DFT results

chalcopyrite CuAlTe$_2$ (110)/hexagonal MoSe$_2$ (0001) heterojunction by r2SCAN+rVV10 with HSE06 band edges -> VBO (film − the substrate) -0.0181 eV, CBO (film − the substrate) 0.691 eV
tetragonal Zr$_3$GeO$_8$ (101)/orthorhombic BaSiN$_2$ (010) heterojunction by r2SCAN+rVV10 with HSE06 band edges -> VBO (film − the substrate) -3.29 eV, CBO (film − the substrate) -1.71 eV
Pmn21 Cu2MgSiS4(010) on Fm-3m MgO(100) by r2SCAN+rVV10 -> W$_{sep}$ 0.318 J/m2, shortest interatomic distance across the interface 2.88 Å, interface dipole Δ -0.115 eV
hexagonal MoS$_2$ (0001)/cubic InAs (111)A by r2SCAN+rVV10 -> W$_{sep}$ 0.364 J/m2, shortest interatomic distance across the interface 3.22 Å, interface dipole Δ 0.423 eV